Calculated properties

Cs1 O8 V3 [P21/m, No. 11]
functional: r2SCAN+rVV10
cell volume per atom: 14.2 Å³ per atom

Cl4 Hg1 Li2 [Cmmm, No. 65]
functional: r2SCAN+rVV10
cell volume per atom: 20.6 Å³ per atom

Au3 Cs4 [R-3m, No. 166]
functional: vdW-DF-cx
cell volume per atom: 53.1 Å³ per atom

C20 Cu1 Hf8 S16 Ti24 [R-3m, No. 166], without spin polarization
functional: r²SCAN
cell volume per atom: 13.2 Å³ per atom